| Crystal | Space group | System | Theory | Remark | Result |
|---|---|---|---|---|---|
| amorphous Al2O3 with 7.2 OH per nm² | - | inhibitor layer of butanoic acid (bound by nPrCOOH + OH* → C4H7O2* + H2O), 1.11 nm² cell | r2SCAN+rVV10 | this method missed its lab check on layers' densities and losses; one patch of a glass that a learned potential made; the slab has a lower form | saturation coverage θ_sat (filled until no sites remain or further molecules gain over 1.0 eV less than the first) 4.5 molecules per nm² |
| H-covered In0.5Ga0.5P(001)-2×2 | - | band of the wag of PH2 bonded to P (one mode per cell) at the reacting site after the step PH3(g) + H* → PH2* + H2(g) (at a surface P atom; with one H on each dimer), 1.3 nm² cell | rev-vdW-DF2 | not checked against measurements; the product may have lower forms | absolute IR intensity A per cell (E-field perpendicular to the surface) 0.8 km/mol |
| bond scission in MoN(CO)3* to give MoN(CO)2* and CO* on a β-Mo2N(001) slab terminated by Mo and N atoms | - | - | optB88-vdW//rev-vdW-DF2 | the same calculation in rev-vdW-DF2 missed its lab check; no saddle, and the path may rise further | ΔE_max of the proposed path vs. adsorbed reactant 0.47 eV |
| the gas-phase dissociation AlMe2(SMe) → AlMe2 + SMe | - | - | ωB97M-V//ωB97X-D3(BJ) | not checked against measurements | energy required to break the bond at T = 0 K 4.00 eV |
| HfCl4 adsorbed on the bare (110) facet of Mo | - | non-dissociative adsorption, θ = 0.89 nm⁻² | r2SCAN+rVV10 | - | shortest adsorbate–surface Hf–Mo distance 2.73 Å; shortest adsorbate–surface Cl–Mo distance 2.55 Å; largest-magnitude change in Hf-Cl bond length on adsorption (signed) 0.391 Å |
| SiH2(NMe2)2 adsorbed on Si(100)-(2×1), with one Cl on each dimer atom | - | non-dissociative adsorption, θ = 0.85 nm⁻² | RPBE-D3//r2SCAN+rVV10 | not checked against measurements | adsorption energy (negative if bound) -0.37 eV |
| a-InGaZnO (In:Ga:Zn = 3:1:2) | - | In atom (bonded to 6 O at 2.07 to 2.58 Å), melt-quench model no. 6, without defects | HSE06 on r2SCAN geometries | such values missed their lab check, which had only other elements; a learned potential made the glass | C_Q(¹¹⁵In) 376 MHz |
| (101) face of alpha-cristobalite SiO2 carrying 4.9 hydroxyls per square nanometre as single silanols | - | Ru atom (in a molecule with no bond to the surface; bonded to 10 C) of intact adsorbed (2,4-dimethylpentadienyl)(ethylcyclopentadienyl)ruthenium, θ = 0.61 nm⁻² | HSE06 ΔSCF on r2SCAN+rVV10 geometries | not checked against measurements; less sure for a transition metal in a compound | core-level Ru 3d5/2 binding-energy shift (relative to Ru bonded to 10 C in gaseous Ru(EtCp)(dmpd)) 0.38 eV |
| diamond (C) | - | point defect F_C, overall spin moment 2 μB when the defect charge is -1, 1 μB when it is -2 | r²SCAN | one charge would lose its carrier to a band | mass-weighted displacement ΔQ between charge states -1 and -2 0.47 amu^½ Å; largest shift in atomic position between the relaxed -1 and -2 charge states 0.10 Å |
| gaseous NiClBr⁺ | - | quartet, cation of: bromochloronickel | ωB97X-D3(BJ) | a ground state's spin is unsure | internuclear separation R(Ni–Cl) 2.025 Å; internuclear separation R(Ni–Br) 2.337 Å; Br-Ni-Cl bond angle 179 degrees |
| reaction Si(CH3)2(OC(CF3)(CHC(CF3)(O)))* → hfac* + Si(CH3)2* on Ir(111) | - | hfac: hexafluoroacetylacetonate | rev-vdW-DF2 | not checked against measurements | reaction energy with each species adsorbed separately 0.29 eV |
| gaseous PtOBr2⁻ | - | doublet, anion of: dibromooxoplatinum | r2SCAN-D4//ωB97X-D3(BJ) | - | electronic energy of the quartet relative to the doublet 0.04 eV |
| aqueous complexation reaction [Cr(H2O)6]³⁺ + HPO4²⁻ = [Cr(HPO4)(H2O)5]⁺ + H2O | - | ligand, in any protonation state: phosphate | r2SCAN-D4/SMD//B3LYP-D4 with 12 explicit outer waters | the same calculation in ωB97M-V/SMD missed its lab check; the method's mean absolute error on like measurements is 1.9 log units | log10 of the complex formation constant at 25 °C 9.8 |
| MoSi2 | I4/mmm | point defect Cl_Si | PBEsol + defect scattering theory | not checked against measurements; only the initial slope, as a whole at.% may add far less | direction-averaged residual resistivity per atomic percent in the dilute limit 133 μΩ cm per at.% |
| zinc-blende SiC (3C, F-43m) containing 7.6×10²⁰ Bi atoms/cm³ in place of 1.56% of the C atoms | - | periodically doped with neutral impurities, r2SCAN cell parameters from before doping, excluding SOC | TASK on r2SCAN geometries | not checked against measurements | electron Fermi energy (EF − Ec) from the unperturbed host band structure at the same carrier concentration 0.450 eV; density of states at EF with the host bands unperturbed and EF shifted to give the same electron concentration 2.7e+21 per eV per cm³ |
| the gas-phase reaction RuCp(dmpd) + NH3 → Ru(dmpd)(NH2) + CpH | - | dmpd: 2,4-dimethylpentadienyl | PBE0-D3(BJ) | not checked against measurements; the saddle lies below the separated products; the barrier from the reactants' complex may be much higher | ΔH‡ (298 K), one step, relative to separated reactants 173.3 kJ mol⁻¹; entropy change from separated reactants to the transition state of one step (298 K, 1 bar) -164 J/(mol K) |